Relaxed structures from a DFT study of the reaction InMe3 → InMe2* + Me* (dissociative adsorption) on bare monoclinic HfO2(-111)

They can include metastable forms, forms that only their symmetry keeps from distorting, and reference structures, such as a clean host or a free molecule. Many lattices were held, and may come from another functional. Learned potentials proposed many of the starting structures, and made any amorphous part.

A slab (3 C, 9 H, 36 Hf, 1 In and 72 O atoms), relaxed in r2SCAN+rVV10 with the first 36 atoms held:
121
Lattice="11.8704 0 0 -4.9449 11.0328 0 0 0 25" pbc="T T F"
O 7.924 3.174 6
O 2.319 6.852 6
O -3.286 10.529 6
O 10.59 0.416 6.448
O 4.985 4.093 6.448
O -0.62 7.771 6.448
O 4.385 0.5 6.553
O -1.22 4.177 6.553
O 5.045 7.855 6.553
O 8.164 0.628 6.949
Hf 9.442 2.306 6.904
O 2.559 4.306 6.949
Hf 3.837 5.984 6.904
O -3.046 7.983 6.949
Hf -1.768 9.662 6.904
O 1.771 1.988 7.136
O 8.036 5.665 7.136
O 2.431 9.343 7.136
Hf 3.79 2.556 7.16
Hf -1.815 6.234 7.16
Hf 4.451 9.911 7.16
Hf 6.25 0.095 7.445
Hf 0.579 0.316 7.425
Hf 0.645 3.773 7.445
Hf 6.844 3.994 7.425
Hf 6.91 7.45 7.445
Hf 1.239 7.671 7.425
O 5.826 2.098 7.943
O 0.221 5.776 7.943
O 6.486 9.454 7.943
O -0.571 2.208 8.154
O 5.695 5.886 8.154
O 0.09 9.564 8.154
O 8.513 3.06 8.492
O 2.908 6.738 8.492
O -2.697 10.416 8.492
O 3.738 2.886 9.128
O -1.869 6.571 9.132
O 4.398 10.245 9.131
O 6.634 0.182 9.501
O 1.028 3.859 9.496
O 7.298 7.537 9.5
O 0.228 0.26 9.73
O 6.493 3.939 9.727
O 0.887 7.627 9.734
Hf 5.49 2.025 10.028
Hf -0.124 5.709 10.034
Hf 6.148 9.379 10.029
O 4.216 0.43 10.208
O -1.391 4.107 10.195
O 4.878 7.785 10.193
Hf -0.285 2.243 10.267
Hf 5.982 5.919 10.27
Hf 0.365 9.608 10.305
Hf 8.539 3.535 10.5
Hf 2.933 7.213 10.484
Hf -2.67 10.89 10.501
O 9.643 1.671 10.57
O 4.036 5.353 10.565
O -1.575 9.03 10.578
Hf 8.376 0.085 10.735
Hf 2.767 3.759 10.729
Hf -2.833 7.424 10.75
O 1.761 1.837 11.036
O 8.024 5.51 11.039
O 2.421 9.197 11.041
O 7.22 1.916 11.277
O 1.621 5.606 11.257
O -3.984 9.277 11.277
O 4.523 2.899 11.627
O -1.094 6.561 11.648
O 5.174 10.237 11.638
O -0.265 2.718 12.273
O 6 6.384 12.278
O 0.388 10.062 12.325
O 8.818 3.557 12.615
O 3.223 7.261 12.603
O -2.376 10.939 12.646
O 2.422 3.697 12.802
O -3.197 7.337 12.832
O 3.091 11.03 12.822
Hf 1.4 1.794 13.32
Hf 7.602 1.993 13.332
Hf 7.677 5.452 13.337
Hf 1.999 5.684 13.307
Hf 2.095 9.11 13.263
Hf -3.599 9.352 13.315
O 0.217 0.109 13.613
Hf 4.467 3.247 13.591
O 6.485 3.78 13.629
Hf -1.144 6.891 13.641
O 0.888 7.465 13.598
Hf 5.126 10.576 13.61
O 0.098 5.138 13.816
O 6.359 8.828 13.836
O 5.692 1.46 13.87
Hf -1.197 3.471 13.866
Hf 5.081 7.149 13.867
Hf -0.589 10.864 13.961
O -1.713 8.915 14.131
O 9.468 1.593 14.221
O 3.864 5.289 14.208
O 3.265 1.744 14.259
O -2.341 5.331 14.312
O 3.928 9.029 14.309
O 0.324 2.596 14.765
O 6.594 6.274 14.771
O 1.061 9.921 14.782
H -2.338 10.918 15.787
H 0.067 6.735 15.916
H -1.582 7.395 16.262
C -1.452 10.901 16.44
C -0.538 7.355 16.592
H 3.71 0.907 16.699
In 0.268 9.383 16.719
H -1.877 10.451 17.351
H -0.534 6.825 17.547
H 6.75 0.241 17.933
H 2.656 9.718 17.997
C 1.686 10.204 18.121
H 1.361 10.065 19.154

A slab (3 C, 9 H, 36 Hf, 1 In and 72 O atoms), relaxed in r2SCAN+rVV10 with the first 36 atoms held:
121
Lattice="11.8704 0 0 -4.9449 11.0328 0 0 0 25" pbc="T T F"
O 7.925 3.174 6
O 2.319 6.852 6
O -3.286 10.529 6
O 10.59 0.415 6.448
O 4.985 4.093 6.448
O -0.62 7.771 6.448
O 4.385 0.5 6.553
O -1.22 4.177 6.553
O 5.045 7.855 6.553
O 8.164 0.628 6.949
Hf 9.442 2.306 6.904
O 2.559 4.306 6.949
Hf 3.837 5.984 6.904
O -3.046 7.983 6.949
Hf -1.768 9.662 6.904
O 1.771 1.988 7.136
O 8.036 5.665 7.136
O 2.431 9.343 7.136
Hf 3.791 2.556 7.16
Hf -1.815 6.234 7.16
Hf 4.451 9.911 7.16
Hf 6.25 0.095 7.445
Hf 0.579 0.316 7.425
Hf 0.645 3.773 7.445
Hf 6.844 3.994 7.425
Hf 6.91 7.45 7.445
Hf 1.239 7.671 7.425
O 5.826 2.099 7.943
O 0.221 5.776 7.943
O 6.486 9.454 7.943
O -0.571 2.208 8.154
O 5.695 5.886 8.154
O 0.089 9.564 8.154
O 8.513 3.061 8.492
O 2.908 6.738 8.492
O -2.697 10.416 8.492
O 3.731 2.876 9.132
O -1.873 6.557 9.129
O 4.406 10.247 9.127
O 6.626 0.187 9.501
O 1.031 3.859 9.501
O 7.294 7.537 9.5
O 0.231 0.26 9.734
O 6.49 3.937 9.722
O 0.884 7.618 9.732
Hf 5.484 2.025 10.028
Hf -0.12 5.706 10.028
Hf 6.151 9.38 10.03
O 4.219 0.425 10.247
O -1.387 4.104 10.202
O 4.883 7.781 10.201
Hf -0.28 2.241 10.271
Hf 5.979 5.913 10.271
Hf 0.357 9.601 10.308
Hf 8.54 3.534 10.496
Hf 2.937 7.205 10.477
O -1.592 9.023 10.545
Hf -2.671 10.881 10.517
O 9.646 1.673 10.566
O 4.03 5.351 10.559
Hf 8.377 0.089 10.72
Hf 2.764 3.755 10.743
Hf -2.845 7.428 10.738
O 8.017 5.504 11.035
O 2.438 9.197 10.993
O 1.765 1.831 11.052
O 7.22 1.92 11.272
O 1.622 5.613 11.274
O -3.99 9.279 11.289
O 4.525 2.911 11.63
O -1.097 6.57 11.628
O 5.171 10.237 11.636
O -0.264 2.706 12.278
O 5.981 6.345 12.291
O 0.357 9.911 12.33
O 8.813 3.56 12.62
O 3.221 7.292 12.62
O -2.393 10.918 12.685
O 2.418 3.696 12.814
O -3.225 7.325 12.805
O 3.089 11.015 12.798
Hf 2.046 9.096 13.184
Hf 1.4 1.778 13.339
Hf 7.592 1.984 13.323
Hf 7.682 5.437 13.331
Hf 1.994 5.687 13.329
Hf -3.604 9.336 13.34
O 0.199 0.098 13.636
Hf 4.463 3.238 13.598
O 6.489 3.772 13.65
Hf -1.155 6.894 13.6
Hf 5.12 10.585 13.602
O 0.882 7.449 13.669
O 5.683 1.461 13.848
O 0.093 5.129 13.812
O 6.308 8.818 13.811
Hf -1.193 3.47 13.864
Hf 5.086 7.119 13.882
Hf -0.602 10.882 14.079
O 9.466 1.578 14.199
O 3.863 5.29 14.216
O -1.744 8.844 14.152
O 3.254 1.755 14.279
O -2.339 5.347 14.317
O 3.875 9.077 14.453
O 0.31 2.589 14.773
O 6.6 6.267 14.776
O 1.192 9.98 14.768
C -1.13 10.759 16.257
H 1.288 7.161 16.415
In 2.538 9.552 16.359
H -2.19 10.947 16.48
H 7.541 1.197 16.648
H 3.029 6.871 16.652
H -0.867 9.79 16.697
H 4.373 0.51 16.794
H 9.208 0.613 16.815
C 2.186 7.509 16.932
C 8.169 0.417 17.087
H 2.033 7.407 18.007
H 8.075 0.466 18.173

A slab (3 C, 9 H, 36 Hf, 1 In and 72 O atoms), relaxed in r2SCAN+rVV10 with the first 36 atoms held:
121
Lattice="11.8704 0 0 -4.9449 11.0328 0 0 0 25" pbc="T T F"
O 7.925 3.174 6
O 2.319 6.852 6
O -3.286 10.529 6
O 10.59 0.415 6.448
O 4.985 4.093 6.448
O -0.62 7.771 6.448
O 4.385 0.5 6.553
O -1.22 4.177 6.553
O 5.045 7.855 6.553
O 8.164 0.628 6.949
Hf 9.442 2.306 6.904
O 2.559 4.306 6.949
Hf 3.837 5.984 6.904
O -3.046 7.983 6.949
Hf -1.768 9.662 6.904
O 1.771 1.988 7.136
O 8.036 5.665 7.136
O 2.431 9.343 7.136
Hf 3.791 2.556 7.16
Hf -1.815 6.234 7.16
Hf 4.451 9.911 7.16
Hf 6.25 0.095 7.445
Hf 0.579 0.316 7.425
Hf 0.645 3.773 7.445
Hf 6.844 3.994 7.425
Hf 6.91 7.45 7.445
Hf 1.239 7.671 7.425
O 5.826 2.099 7.943
O 0.221 5.776 7.943
O 6.486 9.454 7.943
O -0.571 2.208 8.154
O 5.695 5.886 8.154
O 0.089 9.564 8.154
O 8.513 3.061 8.492
O 2.908 6.738 8.492
O -2.697 10.416 8.492
O 3.731 2.877 9.132
O -1.874 6.558 9.129
O 4.406 10.248 9.127
O 6.626 0.187 9.5
O 1.031 3.859 9.5
O 7.294 7.536 9.499
O 0.231 0.26 9.735
O 6.489 3.937 9.722
O 0.884 7.618 9.732
Hf 5.483 2.025 10.028
Hf -0.12 5.707 10.028
Hf 6.151 9.38 10.031
O 4.218 0.425 10.246
O -1.387 4.105 10.202
O 4.882 7.781 10.2
Hf -0.28 2.241 10.271
Hf 5.979 5.913 10.27
Hf 0.357 9.602 10.308
Hf 8.54 3.535 10.496
Hf 2.937 7.205 10.477
O -1.591 9.023 10.547
Hf -2.671 10.881 10.518
O 9.647 1.673 10.567
O 4.031 5.351 10.561
Hf 8.378 0.089 10.721
Hf 2.764 3.755 10.743
Hf -2.845 7.429 10.738
O 8.017 5.504 11.034
O 2.437 9.197 10.994
O 1.765 1.831 11.051
O 7.221 1.919 11.271
O 1.621 5.613 11.274
O -3.99 9.279 11.289
O 4.524 2.91 11.63
O -1.098 6.568 11.627
O 5.171 10.235 11.638
O -0.265 2.706 12.278
O 5.983 6.349 12.289
O 0.36 9.918 12.331
O 8.814 3.56 12.619
O 3.221 7.292 12.619
O -2.392 10.919 12.685
O 2.417 3.697 12.814
O -3.226 7.326 12.805
O 3.091 11.015 12.799
Hf 2.047 9.097 13.184
Hf 1.399 1.779 13.338
Hf 7.59 1.985 13.321
Hf 7.682 5.438 13.33
Hf 1.993 5.688 13.33
Hf -3.604 9.337 13.34
O 0.198 0.099 13.632
Hf 4.462 3.238 13.597
O 6.488 3.774 13.644
Hf -1.156 6.895 13.599
Hf 5.119 10.583 13.606
O 0.88 7.451 13.661
O 5.684 1.462 13.848
O 0.092 5.13 13.813
O 6.308 8.82 13.816
Hf -1.193 3.471 13.865
Hf 5.086 7.119 13.882
Hf -0.602 10.882 14.079
O 9.46 1.58 14.208
O 3.864 5.291 14.214
O -1.743 8.845 14.15
O 3.254 1.755 14.279
O -2.34 5.347 14.317
O 3.873 9.07 14.455
O 0.309 2.588 14.773
O 6.599 6.266 14.775
O 1.195 9.979 14.771
C -1.141 10.757 16.253
In 2.506 9.465 16.367
H 8.327 1.007 16.456
H 2.902 6.752 16.474
H 1.159 7.111 16.454
H -2.205 10.939 16.465
H -0.879 9.788 16.697
H 4.353 0.51 16.796
C 2.122 7.406 16.877
C 8.211 0.241 17.225
H 9.181 0.079 17.701
H 7.509 0.598 17.982
H 2.093 7.257 17.957

A slab (3 C, 9 H, 36 Hf, 1 In and 72 O atoms), relaxed in r2SCAN+rVV10 with the first 36 atoms held:
121
Lattice="11.8704 0 0 -4.9449 11.0328 0 0 0 25" pbc="T T F"
O 7.925 3.174 6
O 2.319 6.852 6
O -3.286 10.529 6
O 10.59 0.415 6.448
O 4.985 4.093 6.448
O -0.62 7.771 6.448
O 4.385 0.5 6.553
O -1.22 4.177 6.553
O 5.045 7.855 6.553
O 8.164 0.628 6.949
Hf 9.442 2.306 6.904
O 2.559 4.306 6.949
Hf 3.837 5.984 6.904
O -3.046 7.983 6.949
Hf -1.768 9.662 6.904
O 1.771 1.988 7.136
O 8.036 5.665 7.136
O 2.431 9.343 7.136
Hf 3.791 2.556 7.16
Hf -1.815 6.234 7.16
Hf 4.451 9.911 7.16
Hf 6.25 0.095 7.445
Hf 0.579 0.316 7.425
Hf 0.645 3.773 7.445
Hf 6.844 3.994 7.425
Hf 6.91 7.45 7.445
Hf 1.239 7.671 7.425
O 5.826 2.099 7.943
O 0.221 5.776 7.943
O 6.486 9.454 7.943
O -0.571 2.208 8.154
O 5.695 5.886 8.154
O 0.089 9.564 8.154
O 8.513 3.061 8.492
O 2.908 6.738 8.492
O -2.697 10.416 8.492
O 3.742 2.891 9.133
O -1.862 6.582 9.129
O 4.388 10.259 9.128
O 6.64 0.181 9.502
O 1.035 3.863 9.498
O 7.293 7.533 9.501
O 0.231 0.27 9.731
O 6.493 3.938 9.734
O 0.891 7.621 9.727
Hf 5.5 2.016 10.029
Hf -0.121 5.705 10.029
Hf 6.118 9.399 10.063
O 4.212 0.433 10.192
O -1.395 4.116 10.169
O 4.87 7.771 10.18
Hf -0.282 2.249 10.271
Hf 5.984 5.924 10.268
Hf 0.37 9.61 10.254
Hf 8.538 3.544 10.494
Hf 2.941 7.2 10.48
Hf -2.677 10.891 10.496
O 9.652 1.693 10.592
O 4.033 5.348 10.577
O -1.563 9.029 10.573
Hf 2.771 3.75 10.74
Hf -2.844 7.439 10.733
Hf 8.431 0.073 10.785
O 1.761 1.839 11.047
O 8.022 5.528 11.035
O 2.407 9.193 11.041
O 7.229 1.915 11.286
O 1.619 5.601 11.278
O -3.981 9.277 11.269
O 4.517 2.877 11.645
O -1.103 6.551 11.642
O 5.141 10.203 11.641
O -0.242 2.798 12.261
O 5.995 6.378 12.285
O 0.401 10.092 12.281
O 8.802 3.61 12.605
O 3.227 7.285 12.614
O -2.36 10.916 12.619
O 2.433 3.689 12.832
O -3.188 7.369 12.829
O 8.046 0.006 12.9
Hf 2.098 9.104 13.195
Hf 1.397 1.799 13.319
Hf 7.597 2.026 13.327
Hf 7.677 5.461 13.322
Hf 1.999 5.691 13.326
Hf -3.643 9.371 13.314
O 0.205 0.132 13.485
Hf 4.457 3.22 13.612
O 6.468 3.793 13.639
Hf -1.151 6.92 13.606
O 0.865 7.494 13.558
O 6.308 8.827 13.803
O 5.686 1.46 13.858
Hf -1.196 3.502 13.859
O 0.107 5.192 13.897
Hf 5.089 7.147 13.882
Hf 5.134 10.651 13.882
Hf -0.556 10.828 13.851
O 9.461 1.717 14.214
O 3.861 5.289 14.214
O -1.74 8.972 14.223
O 3.262 1.667 14.31
O -2.336 5.375 14.31
O 3.779 9.021 14.454
O 0.316 2.597 14.751
O 6.596 6.275 14.772
O 1.023 9.911 14.785
C 5.648 10.615 16.102
H 8.126 1.326 16.239
H 6.716 10.878 16.161
H 1.783 7.139 16.405
In 2.557 9.714 16.356
H 5.564 9.632 16.592
H 10.101 0.322 16.743
C 7.489 0.752 16.914
H 6.458 1.104 16.85
H 3.451 7.227 17.021
C 2.463 7.69 17.062
H 7.865 0.89 17.929
H 2.09 7.614 18.085

A slab (3 C, 9 H, 36 Hf, 1 In and 72 O atoms), relaxed in r2SCAN+rVV10 with the first 36 atoms held:
121
Lattice="11.8704 0 0 -4.9449 11.0328 0 0 0 25" pbc="T T F"
O 7.924 3.174 6
O 2.319 6.852 6
O -3.286 10.529 6
O 10.59 0.416 6.448
O 4.985 4.093 6.448
O -0.62 7.771 6.448
O 4.385 0.5 6.553
O -1.22 4.177 6.553
O 5.045 7.855 6.553
O 8.164 0.628 6.949
Hf 9.442 2.306 6.904
O 2.559 4.306 6.949
Hf 3.837 5.984 6.904
O -3.046 7.983 6.949
Hf -1.768 9.662 6.904
O 1.771 1.988 7.136
O 8.036 5.665 7.136
O 2.431 9.343 7.136
Hf 3.79 2.556 7.16
Hf -1.815 6.234 7.16
Hf 4.451 9.911 7.16
Hf 6.25 0.095 7.445
Hf 0.579 0.316 7.425
Hf 0.645 3.773 7.445
Hf 6.844 3.994 7.425
Hf 6.91 7.45 7.445
Hf 1.239 7.671 7.425
O 5.826 2.098 7.943
O 0.221 5.776 7.943
O 6.486 9.454 7.943
O -0.571 2.208 8.154
O 5.695 5.886 8.154
O 0.09 9.564 8.154
O 8.513 3.06 8.492
O 2.908 6.738 8.492
O -2.697 10.416 8.492
O 3.731 2.877 9.132
O -1.873 6.558 9.129
O 4.406 10.248 9.127
O 6.627 0.187 9.501
O 1.031 3.86 9.5
O 7.294 7.536 9.499
O 0.231 0.26 9.735
O 6.49 3.937 9.723
O 0.885 7.618 9.733
Hf 5.484 2.025 10.029
Hf -0.12 5.707 10.029
Hf 6.151 9.379 10.031
O 4.219 0.425 10.247
O -1.387 4.105 10.203
O 4.882 7.781 10.2
Hf -0.28 2.241 10.271
Hf 5.98 5.913 10.27
Hf 0.358 9.602 10.308
Hf 8.54 3.534 10.497
Hf 2.937 7.206 10.478
O -1.591 9.023 10.549
Hf -2.671 10.881 10.518
O 9.647 1.673 10.57
O 4.031 5.352 10.562
Hf 8.377 0.089 10.721
Hf 2.764 3.756 10.743
Hf -2.844 7.429 10.738
O 8.018 5.504 11.035
O 2.438 9.197 10.995
O 1.765 1.831 11.051
O 7.22 1.92 11.273
O 1.621 5.614 11.274
O -3.99 9.279 11.289
O 4.524 2.909 11.63
O -1.097 6.569 11.628
O 5.17 10.234 11.636
O -0.263 2.708 12.277
O 5.983 6.35 12.289
O 0.361 9.919 12.33
O 8.815 3.56 12.62
O 3.222 7.293 12.62
O -2.392 10.919 12.684
O 2.417 3.698 12.814
O -3.225 7.326 12.806
O 3.091 11.017 12.799
Hf 2.047 9.098 13.186
Hf 1.4 1.78 13.338
Hf 7.591 1.985 13.324
Hf 7.683 5.438 13.33
Hf 1.993 5.689 13.33
Hf -3.603 9.337 13.34
O 0.199 0.1 13.631
Hf 4.463 3.24 13.597
O 6.489 3.775 13.643
Hf -1.154 6.896 13.6
Hf 5.121 10.584 13.603
O 0.882 7.452 13.665
O 0.093 5.131 13.815
O 6.309 8.82 13.816
O 5.686 1.465 13.854
Hf -1.192 3.472 13.864
Hf 5.087 7.12 13.882
Hf -0.601 10.884 14.078
O 9.464 1.58 14.206
O 3.864 5.291 14.216
O -1.742 8.845 14.151
O 3.255 1.757 14.277
O -2.339 5.348 14.316
O 3.875 9.077 14.456
O 0.309 2.588 14.773
O 6.6 6.266 14.775
O 1.193 9.983 14.77
C -1.155 10.759 16.249
H 2.843 6.785 16.396
In 2.522 9.51 16.366
H -2.225 10.925 16.444
H 8.926 0.785 16.552
H 1.123 7.208 16.556
H -0.884 9.797 16.7
H 4.316 0.524 16.798
C 2.133 7.457 16.89
C 8.148 0.341 17.177
H 7.292 1.02 17.201
H 2.204 7.284 17.964
H 8.531 0.219 18.19
